Calculated properties

Within RPBE, Bi2InTe4 (R-3m, rhombohedral) (remark: on (0001)) is found to have an EDL capacitance calculated with the RPBE functional of 13.6 μF/cm² and a RPBE potential of zero charge U_PZC of -0.17 V.